Calculated properties

YFe3Ni2 in P6/mmm by PBEsol -> average DOS within approximately ±0.2 eV of the Fermi level 1.090 states/eV per atom, spin polarisation in the vicinity of the Fermi level -43.34 %, largest single-site spin moment (m$_{max}$) 2.206 μB
Ba1 Mg2 Si2 Sr1 in No. 99 by SCAN -> average DOS within approximately ±0.2 eV of the Fermi level 0.069 states/eV per atom
Ca1 Ni1 Si3 in No. 65 by HSE06 -> average DOS within approximately ±0.2 eV of the Fermi level 0.231 states/eV per atom
ZrCr2SiC4 in P3m1 by PBEsol -> average DOS within approximately ±0.2 eV of the Fermi level 0.497 states/eV per atom
Hg1 Pb1 Se2 in No. 123, at the lattice parameters of PbHgTe$_{2}$ by BEEF-vdW -> average DOS within approximately ±0.2 eV of the Fermi level 0.604 states/eV per atom
As2 S2 Si1 V2 in No. 187 by LAK -> average DOS within approximately ±0.2 eV of the Fermi level 0.605 states/eV per atom
Re1 S4 W1, 2D form by WC -> average DOS within approximately ±0.2 eV of the Fermi level 0.571 states/eV per atom
A15 V$_{3}$Ir by PBEsol (remark: doubtful) -> average DOS within approximately ±0.2 eV of the Fermi level 0.726 states/eV per atom